V_O with added N near the a-SiO₂/a-InGaZnO₄ interface, z = 5.6 Å into amorphous SiO₂, with z = 0 at interface 1
functional: HSE06 hybrid DFT
remark: one site in one model; the passivant doesn't stay bonded at the defect
total spin moment in charge state +4: 1 μB
shortest interatomic distance from the N atom to a bonded neighbour, O, charge state +4: 1.137 Å
net atomic charge on the N atom from IAO population analysis, charge state +4: 0.10 e
highest Hirshfeld atomic spin density, on N, q = +4: 0.62 μB

V_Ga near the interface of Al₂O₃ with the (110) face of In₀.₅Ga₀.₅As, depth 1.0 Å into In₀.₅Ga₀.₅As from interface 1 (top In₀.₅Ga₀.₅As(110)/Al₂O₃ interface), bonded to 3 As and 1 O
functional: HSE06 hybrid DFT
remark: one site in one model
total spin moment in charge state -1: 0.00 μB
shortest O-As internuclear distance across the vacancy with the defect in charge state -1: 3.17 Å